bare ruthenium(0001), full inhibitor layer of 1,2-ethanedithiol (bound by ethanedithiol → C2H5S2* + ½ H2), 3.2 molecules per nm² in a 1.57 nm² surface cell; optB88-vdW//r²SCAN+rVV10 (remark: r2SCAN+rVV10 missed its lab check on layers' densities and losses); mean reaction energy per molecule: -2.94 eV; reaction energy of putting back the most weakly held molecule: -2.73 eV
amorphous Ta2O5 with 4.7 OH per nm², full inhibitor layer of 3-hexyne (bound by hexyne + H* → C6H11*), 1.27 nm² cell, 3.1 molecules per nm²; ωB97M-V//r²SCAN+rVV10 (remark: r2SCAN+rVV10 missed its lab check on layers' densities and losses; one patch of a glass that a learned potential made; the slab has a lower form; this layer may not form); mean reaction energy per molecule: -1.80 eV; reaction energy of putting back the most weakly held molecule: -1.84 eV
clean TiN(100), full inhibitor layer of imidazole (bound by imidazole → C3H3N2* + ½ H2), 3.9 molecules per nm² in a 1.78 nm² surface cell; r²SCAN+rVV10 (remark: this method missed its lab check on layers' densities and losses); mean reaction energy per molecule: -1.14 eV; reaction energy of putting back the most weakly held molecule: -1.35 eV
bare copper(111), full inhibitor layer of bis(dimethylamino)dimethylsilane (bound by SiMe2(NMe2)2 → SiC6H17N2* + ½ H2), 2.0 molecules per nm² in a 1.48 nm² surface cell; r²SCAN+rVV10 (remark: this method missed its lab check on layers' densities and losses; the full layer is unfavourable at 200 °C and 100 Pa; this layer may not form); mean reaction energy per molecule: -0.14 eV; reaction energy of putting back the most weakly held molecule: 0.00 eV
a-HfO2 (6.7 OH/nm²), full inhibitor layer of hexamethyldisilazane (bound by SiMe3(NHSiMe3) + H* → SiC3H9* + SiC3H11N), 2.5 molecules per nm² in a 1.19 nm² surface cell; ωB97M-V//r²SCAN+rVV10 (remark: r2SCAN+rVV10 missed its lab check on layers' densities and losses; one patch of a glass that a learned potential made; this layer may not form); mean reaction energy per molecule: -0.77 eV; reaction energy of putting back the most weakly held molecule: -0.62 eV
bare tungsten(110), full inhibitor layer of 1-octanethiol (bound by OctSH → C8H17S* + ½ H2), 6.1 molecules per nm² in a 1.48 nm² surface cell; rev-vdW-DF2//r²SCAN+rVV10 (remark: r2SCAN+rVV10 missed its lab check on layers' densities and losses); mean reaction energy per molecule: -2.74 eV; reaction energy of putting back the most weakly held molecule: -3.02 eV
dried a-SiO2 substrate with strained Si exposed at the surface and free OH at 1.4 groups/nm², full inhibitor layer of aniline (bound by aniline → C6H6N* + H*, opening a bond of the surface), 1.4 molecules per nm² in a 1.45 nm² surface cell; rev-vdW-DF2//r²SCAN+rVV10 (remark: r2SCAN+rVV10 missed its lab check on layers' densities and losses; one more molecule would fit; one patch of a glass that a learned potential made; sensitive to the site; the slab has a lower form); mean reaction energy per molecule: -1.93 eV
bare Co(0001), full inhibitor layer of butanal (bound by butanal → C4H7O* + ½ H2), 1.47 nm² cell, 6.1 molecules per nm²; rev-vdW-DF2//r²SCAN+rVV10 (remark: r2SCAN+rVV10 missed its lab check on layers' densities and losses); mean reaction energy per molecule: -0.79 eV; reaction energy of putting back the most weakly held molecule: -0.91 eV
amorphous Si3N4 film surface with NH2 and NH site densities of 4.3 and 4.3 nm⁻², respectively, full inhibitor layer of 1,2-ethanedithiol (bound by ethanedithiol + NH2* → C2H5S2* + NH3), 3.4 molecules per nm² in a 1.16 nm² surface cell; r²SCAN+rVV10 (remark: this method missed its lab check on layers' densities and losses; one patch of a glass that a learned potential made; the slab has a lower form; this layer may not form); mean reaction energy per molecule: -0.29 eV; reaction energy of putting back the most weakly held molecule: -0.26 eV
wurtzite CoO(0001) with 5.7 bridging OH per nm² (a model of native cobalt oxide), full inhibitor layer of 3-hexyne (bound by hexyne + H* → C6H11*), 2.8 molecules per nm² in a 1.40 nm² surface cell; r²SCAN+rVV10 (remark: this method missed its lab check on layers' densities and losses; this layer may not form); mean reaction energy per molecule: -1.96 eV; reaction energy of putting back the most weakly held molecule: -1.97 eV
hydroxylated hexagonal La2O3(0001) (10.0 OH/nm²), full inhibitor layer of butanethiol (bound by BuSH + OH* → C4H9S* + H2O), 5.8 molecules per nm² in a 1.20 nm² surface cell; ωB97M-V//r²SCAN+rVV10 (remark: r2SCAN+rVV10 missed its lab check on layers' densities and losses; the slab has a lower form); mean reaction energy per molecule: -0.19 eV; reaction energy of putting back the most weakly held molecule: -0.07 eV
hydroxylated w-ZnO(0001) with 5.6 bridging OH nm⁻², full inhibitor layer of butanethiol (bound by BuSH + OH* → C4H9S* + H2O), 5.5 molecules per nm² in a 1.44 nm² surface cell; r²SCAN+rVV10 (remark: this method missed its lab check on layers' densities and losses); mean reaction energy per molecule: -0.83 eV; reaction energy of putting back the most weakly held molecule: -0.83 eV
Cu2O(100) with 5.6×10¹⁴ cm⁻² bridging OH (copper native oxide model), full inhibitor layer of trimethoxy(propyl)silane (bound by Si(nPr)(OMe)3 + H* → SiC5H13O2* + CH4O), 2.1 molecules per nm² in a 1.43 nm² surface cell; optB88-vdW//r²SCAN+rVV10 (remark: r2SCAN+rVV10 missed its lab check on layers' densities and losses; this layer may not form); mean reaction energy per molecule: -0.92 eV; reaction energy of putting back the most weakly held molecule: -0.76 eV
a-Al2O3 (7.2 OH/nm²), full inhibitor layer of methoxytrimethylsilane (bound by SiMe3(OMe) + H* → SiC3H9* + CH4O), 2.7 molecules per nm² in a 1.11 nm² surface cell; r²SCAN+rVV10 (remark: this method missed its lab check on layers' densities and losses; one patch of a glass that a learned potential made; sensitive to the site; the slab has a lower form; this layer may not form); mean reaction energy per molecule: -0.50 eV; reaction energy of putting back the most weakly held molecule: -0.49 eV
hydroxylated monoclinic ZrO2(-111), with 4.5 bridging OH per nm², full inhibitor layer of ethanol (bound by EtOH + OH* → C2H5O* + H2O), 1.33 nm² cell, 4.5 molecules per nm²; ωB97M-V//r²SCAN+rVV10 (remark: r2SCAN+rVV10 missed its lab check on layers' densities and losses); mean reaction energy per molecule: -0.22 eV; reaction energy of putting back the most weakly held molecule: -0.23 eV
bare molybdenum(110), full inhibitor layer of methanesulfonic acid (bound by MeSO3H → CH3SO3* + ½ H2), 5.9 molecules per nm² in a 1.54 nm² surface cell; rev-vdW-DF2//r²SCAN+rVV10 (remark: r2SCAN+rVV10 missed its lab check on layers' densities and losses); mean reaction energy per molecule: -2.23 eV; reaction energy of putting back the most weakly held molecule: -1.47 eV
amorphous Si2N2O with surface coverages of 1.7 nm⁻² for NH2, 3.4 nm⁻² for OH and 3.4 nm⁻² for NH, full inhibitor layer of (dimethylamino)trimethylsilane (bound by SiMe3(NMe2) + H* → SiC3H9* + C2H7N), 2.5 molecules per nm² in a 1.18 nm² surface cell; r²SCAN+rVV10 (remark: this method missed its lab check on layers' densities and losses; one patch of a glass that a learned potential made; the slab has a lower form); mean reaction energy per molecule: -0.77 eV; reaction energy of putting back the most weakly held molecule: -0.56 eV
bare platinum(111), full inhibitor layer of trimethoxy(propyl)silane (bound by Si(nPr)(OMe)3 → SiC6H15O3* + ½ H2), 1.8 molecules per nm² in a 1.67 nm² surface cell; r²SCAN+rVV10 (remark: this method missed its lab check on layers' densities and losses); mean reaction energy per molecule: -1.10 eV; reaction energy of putting back the most weakly held molecule: -0.97 eV
model Ru native oxide: disordered RuO2 overlayer on Ru(0001), 3.8 OH per nm², full inhibitor layer of aniline (bound by aniline + OH* → C6H6N* + H2O), 3.8 molecules per nm² in a 1.57 nm² surface cell; optB88-vdW//r²SCAN+rVV10 (remark: r2SCAN+rVV10 missed its lab check on layers' densities and losses; its electronic state is in doubt; one patch of a glass that a learned potential made; sensitive to the site); mean reaction energy per molecule: -0.73 eV